HSE06 hybrid DFT run on CaPtAl, film, in (100) orientation,, about 7 Å thick, with Sn for the outermost Al finished: vacuum work function = 4.03 eV
MACE-MPA-0 (machine-learned potential) run on Pd10ZnAg in C2/m finished: transverse wave speed cT in a polycrystalline solid = 1.997 km s⁻¹, Debye temperature (elastic) = 268.1 K
r2SCAN meta-GGA run on Ti4CoCu3 in I4mm, Ti_Cu× (next to 4 Co, 4 Cu and 6 Ti), 32-atom cell finished: density of states N(E) averaged over approximately EF ± 0.4 eV = 0.920 states/eV per atom
DFT (PBEsol) run on barium platinate in P63mc finished: volumetric mass density = 8.194 g cm⁻³, mean NN distance = 2.165 Å, a = 5.651 Å, length of lattice vector c = 5.575 Å, average distance from Pt to its 6 nearest neighbors = 2.029 Å
DFT (PBEsol) run on Ba2SrAl2As4 in C2/m (remark: doubtful: the gap is so narrow that the bands may be crossed or inverted) finished: calculated bandgap = 0.08 eV
HSE06 hybrid DFT run on Ba2LaCo2TaO8 in P4/mmm, neutral Ba vacancy, 28-atom cell, from the pure elements (remark: doubtful: it includes the strain energy of another functional's geometry) finished: E_form = 6.77 eV
HSE06 hybrid DFT run on TaAl(100) surface in I41/amd, 9.8 Å film finished: density of states N(E) averaged over approximately EF ± 0.2 eV = 0.533 states/eV per atom
DFT (PBEsol) run on Mo2Zn, (10-10) film, about 12 Å thick ({211} on the underlying cubic axes), with Nb for the outermost Mo finished: mean NN distance = 2.572 Å, thickness d from the bottommost to the topmost atom = 9.955 Å, distance from a substituted site to the nearest host atom in the film = 2.525 Å
optB88-vdW run on RhNi2Al3 in P4/mmm, Li_Ni, 1 in 8 finished: density of states N(E) averaged over approximately EF ± 0.4 eV = 0.371 states/eV per atom
DFT (PBEsol) run on CsNa2TaS4 in I-42m finished: bulk modulus B = 22 GPa
r²SCAN+rVV10 run on Co5Sn7 in I4mm, Fe_Co (9-fold site), 1 in 15 finished: ΔE_sub = 0.82 eV
optB86b-vdW run on RuNiCu in P3m1, Ir_Ru, 1 in 9 finished: density of states N(E) averaged over approximately EF ± 0.4 eV = 1.204 states/eV per atom
HSE06 hybrid DFT run on CrMo3C2N2 in P3m1 finished: calculated bandgap = 0.00 eV
PBEsol0 run on Sr2NiPoO6 in C2/m finished: calculated largest energy gap near the Fermi level = 1.076 eV, calculated electronic gap between occupied and empty levels = 1.076 eV
DFT (PBEsol) run on TaNi3(0001) surface in R-3m, 19.2 Å film finished: density of states N(E) averaged over approximately EF ± 0.2 eV = 0.425 states/eV per atom
HISS run on TaPd2 in Immm, (010) surface, 3.8 Å film finished: calculated bandgap = 0.00 eV